OFR2 run on Rb2TeCl4Br2 [I4/mmm, #139] finished: formation energy = -1.36 eV per atom
SevenNet-l3i5 (machine-learned potential) run on W3Au [Pm-3n], +0.8% uniaxial strain along [111] finished: energy relative to the unstrained cell = 0.316 meV/atom, uniaxial stress, positive in tension = 0.737 GPa
MACE-MPA-0 (machine-learned potential) run on Pt5Ni3 [I-4m2, #119] finished: volume = 14.1 Å³ per atom
SevenNet-0+D3(BJ) (machine-learned potential) run on MgCdH4F8 [F222, #22] finished: shear modulus (Hill average) = 26.42 GPa, Young's modulus (Hill average) = 70.46 GPa, Poisson's ratio (Hill average) = 0.333, longitudinal speed of sound in a polycrystal = 5.321 km/s, transverse speed of sound in a polycrystal = 2.661 km/s, elastic Debye temperature = 422.5 K
DD-PBE0 run on PAt3 [R-3, #148], +0.75% biaxial strain in the (0001) plane finished: computed band gap = 1.75 eV
r2SCAN meta-GGA run on SrMg2Ir4Si4 [I-42m, #121], at 2.5 GPa finished: computed band gap = 0.00 eV
optB86b-vdW run on Sn2Te3 [R-3m, #166] finished: density of states within about 0.2 eV of the Fermi level = 0.498 states/eV per atom
HSE06+D3(BJ) run on Ga2SnSi3O11 [P1], on the lattice of Al2SnSi3O11 finished: computed band gap = 4.24 eV
r2SCAN meta-GGA run on HfRhPb [Pnma, #62] finished: longest distance from Hf to its first shell of neighbours = 3.543 Å
r2SCAN meta-GGA run on Cs2InH5 [P4/mmm, #123] finished: volume = 22.2 Å³ per atom
BLYP run on Y2CN2O2 [P63/mmc] finished: computed band gap = 4.18 eV
SevenNet-0+D3(BJ) (machine-learned potential) run on HfSnS3Se [Pm, #6] (remark: without LO-TO splitting) finished: highest zone-center phonon = 304 cm⁻¹
PET-OMAD-S (machine-learned potential) run on In4SSe5 [C2/m, #12] finished: shear modulus (Hill average) = 21.21 GPa, Young's modulus (Hill average) = 54.25 GPa, Poisson's ratio (Hill average) = 0.279, longitudinal speed of sound in a polycrystal = 3.425 km/s, transverse speed of sound in a polycrystal = 1.896 km/s, elastic Debye temperature = 215.2 K
GGA-PBEsol run on TiCo4Ga3 [I4/mmm, #139], at 9 GPa finished: computed band gap = 0.00 eV
vdW-DF-C09 run on Pt5Cu7 [Cm, #8], +3% biaxial strain in the (001) plane, other dimensions held finished: computed band gap = 0.00 eV
GGA-PBEsol run on TaMoW2Co8 [P3m1, #156] finished: shear modulus (Hill average) = 142.4 GPa, Young's modulus (Hill average) = 369.3 GPa, elastic constant C11 = 530.0 GPa, elastic constant C12 = 201.1 GPa, elastic constant C13 = 182.7 GPa, elastic constant C33 = 529.6 GPa
r2SCAN meta-GGA run on Pt3Cu4 [R3m, #160], +1.5% biaxial strain in the (10-10) plane finished: volume = 13.7 Å³ per atom
r2SCAN meta-GGA run on Rb5AgO2S [P4/mmm, #123] (remark: doubtful) finished: hole mass (harmonic mean over directions) = 2.161 m_e
r2SCAN meta-GGA run on BaMgS2 [Pmmn, #59] finished: bulk modulus = 53 GPa
LAK run on TaNbPt [P4/nmm, #129] finished: density of states within about 0.2 eV of the Fermi level = 0.755 states/eV per atom
GGA-PBEsol run on Sc6CoZn5 [Immm, #71] finished: density of states within about 0.4 eV of the Fermi level = 0.713 states/eV per atom
DFT-LDA run on In5Ga3Se8 [P3m1, #156] (remark: doubtful: it includes the strain energy of another functional's geometry) finished: formation energy = -0.49 eV per atom
MACE-MPA-0 (machine-learned potential) run on Ta4FeZn [P4/mmm, #123] finished: lowest optical phonon at the zone centre (negative if imaginary) = 42.31 cm⁻¹
HSE06 hybrid DFT run on TaNb2Mo3 [I4/mmm, #139], I4/mmm order with 56% unlike pairs finished: computed band gap = 0.00 eV
PET-OMat-S (machine-learned potential) run on CuAg3 [Pm-3m, #221] finished: shear modulus (Hill average) = 25.18 GPa, Young's modulus (Hill average) = 69.44 GPa, elastic constant C11 = 112.2 GPa, elastic constant C12 = 86.99 GPa, elastic constant C44 = 39.85 GPa, Poisson's ratio (Hill average) = 0.379
GGA-PBEsol run on Ti6MoWFe4 [I4/mmm, #139] finished: volume = 13.5 Å³ per atom
HSE06 hybrid DFT run on Y6O3N2 [C2/m, #12], on the lattice of Sc6O3N2 finished: computed band gap = 0.00 eV
HSE06+D3 run on CNH6F [R3m] finished: lattice constant a = 4.368 Å, lattice constant c = 13.34 Å, density = 1.154 g/cm³, mean distance to the nearest neighbour = 1.126 Å
GGA-PBEsol run on SnO2 (tin dioxide) [C2/m, #12], on the lattice of PbO2 finished: computed band gap = 0.21 eV; vs expt.: unstrained SnO2 (phase not stated): band gap 3.6 eV (macroscopic bulk)
MACE-MPA-0 (machine-learned potential) run on W3Co3Al2 [R32, #155] (remark: without LO-TO splitting) finished: highest zone-center phonon = 299 cm⁻¹
HSE06+D3 run on Ga8TeSe4S3 [P3m1, #156], -1.6% biaxial strain in the (0001) plane finished: lattice constant a = 3.672 Å, lattice constant c = 32.79 Å, density = 4.759 g/cm³, mean distance to the nearest neighbour = 2.412 Å, shortest distance from Te to its first shell of neighbours = 2.564 Å, longest distance from Te to its first shell of neighbours = 2.564 Å
GGA-PBEsol run on Ba2GaO3Br [P4/nmm, #129], at 9 GPa finished: electron effective mass = 0.38 electron masses